Simulation summary

| formula | space group | system | theory | result |
|---|---|---|---|---|
| Al | Fm-3m | kink in the A-type step on the (111) surface, unreconstructed, from the vicinal (9 7 13) surface with kinks 7.1 Å apart and terraces 9.5 Å wide, mean over the Al atoms with 10 neighbours within 3.41 Å | GGA-PBEsol | outward relaxation perpendicular to the vicinal surface relative to the bulk-terminated position 0.16 angstrom; average change from bulk in the lengths of bonds to neighboring atoms 0.9 % |
| W | Im-3m | kink in a step parallel to the [1-11] direction on the (110) facet, unreconstructed, from the vicinal (11 7 -2) surface with kinks 7.3 Å apart and terraces 8.7 Å wide, mean over the W atoms with 12 neighbours within 3.28 Å | GGA-PBEsol | outward relaxation perpendicular to the vicinal surface relative to the bulk-terminated position 0.04 angstrom; average change from bulk in the lengths of bonds to neighboring atoms -0.3 %; mean energy of the filled d states (E_F set to zero) -2.66 eV |
| Co | P63/mmc | alternating A- and B-type close-packed steps on the (0001) surface, unreconstructed, one layer high, from the vicinal (01-16) surface with terraces 6.4 Å wide, with two sorts of step in turn, for the Co atom with 10 neighbours within 2.92 Å | GGA-PBEsol | outward relaxation perpendicular to the vicinal surface relative to the bulk-terminated position 0.05 angstrom; average change from bulk in the lengths of bonds to neighboring atoms -0.1 %; mean energy of the filled d states (E_F set to zero) -2.10 eV; local magnetic moment 1.67 μB |